* Sc5Pd2H6 in I4/mmm: r2SCAN volume 12 Å³/atom
* La3Mg4Sb5O21 in #5: r2SCAN volume 13 Å³/atom
* Zn2InO4 in P2/m: r2SCAN volume 13 Å³/atom
* PtGaAl in #216: PBEsol volume 17 Å³/atom